C13H10N4O5 (C2) / DFT-LDA (remark: doubtful: it includes the strain energy of another functional's geometry) / formation energy: -0.24 eV/atom
NaRhF6 (R-3, No. 148) / WC (remark: doubtful: it includes the strain energy of another functional's geometry) / formation energy: -1.86 eV/atom
CaSc2TiP4 (P2/m) / HSE (remark: doubtful: it includes the strain energy of another functional's geometry) / formation energy: -1.34 eV/atom
AgZn2GaO4 (Aem2, No. 39) / SevenNet-0 (machine-learned potential) / formation energy: -1.27 eV/atom
CaGe3Te4 (Pm) / revTPSS (remark: doubtful: it includes the strain energy of another functional's geometry) / formation energy: -0.48 eV/atom
CoPdSi4 (R-3m, No. 166) / optB88-vdW (remark: doubtful: it includes the strain energy of another functional's geometry) / formation energy: -0.24 eV/atom
reidite (zirconium silicate) (I4_1/a, No. 88) / r²SCAN / formation energy: -3.40 eV/atom; vs measured: ZrSiO4 (zircon, I41/amd): formation enthalpy -2033.4 kJ/mol (298 K)
TiV2Cu (P4mm) / PET-OMat-S (machine-learned potential) / formation energy: 0.02 eV/atom
ZrTi5AlSb2 (Amm2) / DFT-LDA (remark: doubtful: it includes the strain energy of another functional's geometry) / formation energy: -0.41 eV/atom
Cd4SSe3 (Cmmm, No. 65) / GGA-PBEsol / formation energy: -0.48 eV/atom
GdFeGe2 (Cmcm) / r²SCAN (remark: doubtful: it relaxed to a cell whose proportions differ from the given one's by over 8%) / formation energy: -0.41 eV/atom
VMnCoPt (Pmmm) / GGA-PBEsol (remark: doubtful) / formation energy: -0.34 eV/atom
CsScS2 (R-3m, No. 166) / WC (remark: doubtful: it includes the strain energy of another functional's geometry) / formation energy: -1.94 eV/atom
WReTe4 (Pmmn, No. 59) / rev-vdW-DF2 / formation energy: 0.06 eV/atom
Pb4SnSe3Te2 (R3m, No. 160) / r²SCAN / formation energy: -0.55 eV/atom
InAl2N2P (P3m1) / r²SCAN / formation energy: -0.60 eV/atom
Ce3Co2Zn2 (C2/m, No. 12) / PET-OMat-S (machine-learned potential) / formation energy: -0.23 eV/atom
Sc4Pt2PdNi (R-3m) / r²SCAN / formation energy: -1.04 eV/atom
TlSnBi (R3m, No. 160) / HSE (remark: doubtful: it includes the strain energy of another functional's geometry) / formation energy: 0.05 eV/atom
CAsF5N2OSe2 (P2_1/c, No. 14) / DFT-LDA (remark: doubtful: it includes the strain energy of another functional's geometry) / formation energy: -1.17 eV/atom
Hg2Zn3STe4 (R3m, No. 160) / optPBE-vdW (remark: doubtful: it includes the strain energy of another functional's geometry) / formation energy: -0.31 eV/atom
Bi2Sb2Se3Te3 (Imm2, No. 44) / GGA-PBEsol / formation energy: -0.06 eV/atom
HgCd4S2Te3 (R3m, No. 160) / r²SCAN / formation energy: -0.53 eV/atom
NaLaPb2O6 (P4/mmm, No. 123) / r²SCAN / formation energy: -1.74 eV/atom
VSn3Se8 (P-3m1, No. 164) / r²SCAN (remark: doubtful: it includes the strain energy of another functional's geometry) / formation energy: -0.47 eV/atom
LaH2Br (R-3m, No. 166) / r2SCAN+rVV10 / formation energy: -1.37 eV/atom
KAu3S2 (R-3m) / GGA-PBEsol / formation energy: -0.18 eV/atom
Sr2HfFeO6 (Fm-3m, No. 225) / DFT-LDA (remark: doubtful: it includes the strain energy of another functional's geometry) / formation energy: -3.19 eV/atom
Cs4InCuAs2 (C2/m) / r²SCAN / formation energy: -0.32 eV/atom
Y3Sc3C2 (C2/m, No. 12), C2/m order with 50% unlike pairs / DFT-LDA (remark: doubtful: it includes the strain energy of another functional's geometry) / formation energy: -0.20 eV/atom
MgPt2Al (P4/mmm) / SevenNet-l3i5 (machine-learned potential) / formation energy: -1.01 eV/atom
ZrCu2Si (P6_3/mmc, No. 194) / r²SCAN / formation energy: -0.41 eV/atom